We ran PET-OMAD-S+D3(BJ) (machine-learned potential) on platinum-site aluminum (Al_Pt) (site 3 of 4) in SnPt₄S₇Se₃ (#156) (1 of 12 replaced) (remark: doubtful: it relaxed to a cell whose proportions differ from the given one's by over 8%) and found that its substitution energy is -1.13 eV.
When tungsten-site molybdenum (Mo_W) in Nb₅WC₃ (#156) (1 of 4 replaced) is calculated with r2SCAN+rVV10, the substitution energy is -0.12 eV.
We ran r2SCAN+D3(BJ)-ATM+SOC on germanium-site silicon (Si_Ge) in Hf₄GeC₂Bi (#187) (1 of 4 replaced) (remark: doubtful: it includes the strain energy of another functional's geometry) and found that its substitution energy is 0.23 eV.
We ran PET-MAD-S 1.6 (machine-learned potential) on phosphorus-site sulfur (S_P) in ordered AlP₀.₂Sb₀.₈ (#8) (1 of 5 replaced) and found that its substitution energy is -0.32 eV.
When Y substituting for Ba in BaHOI (Pnma) (1 in 8) is calculated with HSE06 (remark: doubtful: it includes the strain energy of another functional's geometry), the substitution energy is 1.71 eV.
When platinum-site tantalum (Ta_Pt) in pyrite platinum pernitride (1 of 8 replaced) is calculated with LDA (remark: doubtful: it includes the strain energy of another functional's geometry), the substitution energy is 0.07 eV.
We ran PET-OMat-S (machine-learned potential) on silver-site lead (Pb_Ag) in Rb₂AgBr₃ (#62) (1 of 8 replaced) and found that its substitution energy is 0.30 eV.
We ran BEEF-vdW on Ir substituting for Pt in Sr6PtNi (P-31c) (1 in 4) and found that its substitution energy is 1.47 eV.
We ran PBEsol on palladium-site silver (Ag_Pd) in Pd₂NiZn (#225) (1 of 16 replaced) and found that its substitution energy is 0.59 eV.
We ran vdW-DF3-opt2 on copper-site gallium (Ga_Cu) (site 1 of 2) in kesterite Cu₂ZnGeTe₄ (1 of 10 replaced) (remark: doubtful: it includes the strain energy of another functional's geometry) and found that its substitution energy is 0.18 eV.
When niobium-site lead (Pb_Nb) in Ta₂NbN₃ (#174) (1 of 6 replaced) is calculated with PET-OMat-S (machine-learned potential), the substitution energy is 6.62 eV.
We ran PBEsol on Ta substituting for Zr (7-fold site) in Zr3CoSi3 (C2/m) (1 in 18) and found that its substitution energy is 1.07 eV.
When yttrium-site lanthanum (La_Y) (8-fold site) in Y₃Pd₂Ga (#123) (1 of 12 replaced) is calculated with WC (remark: doubtful: it includes the strain energy of another functional's geometry), the substitution energy is 0.47 eV.
When sulfur-site chlorine (Cl_S) (next to 2 Cd and 2 Mg) in Mg₃Cd₃S₂Te₄ (#1) (1 of 6 replaced) is calculated with r2SCAN (remark: doubtful), the substitution energy is 0.85 eV.
When oxygen-site fluorine (F_O) (site 1 of 2) in Ir₂CuO₆ (#136) (1 of 24 replaced) is calculated with LDA (remark: doubtful: it includes the strain energy of another functional's geometry), the substitution energy is -0.39 eV.
We ran BEEF-vdW on Li substituting for V (7-fold site) in V5S4 (I4/m) (1 in 15) (remark: doubtful: it includes the strain energy of another functional's geometry) and found that its substitution energy is -0.21 eV.